First-principles data

| Compound | Space group | Functional | Result |
|---|---|---|---|
| monoclinic C16H16N2O2Pd | P21/c | r2SCAN+rVV10 | mean atoms-in-molecules (AIM) charge on N -1.26 e; mean atoms-in-molecules (AIM) charge on H 0.06 e; mean atoms-in-molecules (AIM) charge on Pd 0.89 e; mean atoms-in-molecules (AIM) charge on C 0.19 e; mean atoms-in-molecules (AIM) charge on O -1.15 e |
| monoclinic Ag1 Sb2 | P21/c | r2SCAN+rVV10 | mean atoms-in-molecules (AIM) charge on Ag -0.03 e; mean atoms-in-molecules (AIM) charge on Sb 0.02 e |
| monoclinic Bi2 Ir1 Mg8 | C2/m | r²SCAN | mean atoms-in-molecules (AIM) charge on Mg 1.39 e; mean atoms-in-molecules (AIM) charge on Ir -6.18 e; mean atoms-in-molecules (AIM) charge on Bi -2.49 e |
| orthorhombic C4 Fe1 La2 | Ibam | r²SCAN | mean atoms-in-molecules (AIM) charge on La 1.70 e; mean atoms-in-molecules (AIM) charge on Fe 0.68 e; mean atoms-in-molecules (AIM) charge on C -1.02 e |
| triclinic CoPO3F·3H2O | P-1 | r2SCAN+U+rVV10 | mean atoms-in-molecules (AIM) charge on Co 1.49 e; mean atoms-in-molecules (AIM) charge on H 0.64 e; mean atoms-in-molecules (AIM) charge on P 3.88 e; mean atoms-in-molecules (AIM) charge on O -1.39 e; mean atoms-in-molecules (AIM) charge on F -0.85 e |
| rhombohedral Ba1 Gd1 O3 | R-3c | r²SCAN | mean atoms-in-molecules (AIM) charge on Ba 1.58 e; mean atoms-in-molecules (AIM) charge on Gd 2.14 e; mean atoms-in-molecules (AIM) charge on O -1.24 e |
| cubic La1 Mg2 Y1 | Fm-3m | r²SCAN | mean atoms-in-molecules (AIM) charge on La 0.61 e; mean atoms-in-molecules (AIM) charge on Y 0.98 e; mean atoms-in-molecules (AIM) charge on Mg -0.80 e |
| trigonal Pd4 Sc2 Sn3 | P-3m1 | r²SCAN | mean atoms-in-molecules (AIM) charge on Sc 1.60 e; mean atoms-in-molecules (AIM) charge on Pd -0.84 e; mean atoms-in-molecules (AIM) charge on Sn 0.06 e |